{"compound": "InGaZnO4 (R3m) with Nb on 11.1% of the Ga sites (1.4×10²¹ cm⁻³)", "system": "crystal with Ga and Zn in separate layers, periodic array of neutral dopants, at the undoped r2SCAN lattice, site symmetry m, no spin-orbit coupling", "method": "HSE06 on r2SCAN geometries", "remark": "not checked against measurements; another form is close in energy, and other methods may prefer it", "mean energy of the minority-spin Nb d level in the conduction band (above the valence band edge) [eV]": 5.83, "bottom of the minority-spin Nb d level in the conduction band (above the valence band edge) [eV]": 5.47, "top of the minority-spin Nb d level in the conduction band (above the valence band edge) [eV]": 6.23, "filling of the minority-spin Nb d level in the conduction band [%]": 0.0, "share on Nb of the minority-spin Nb d level in the conduction band [%]": 56}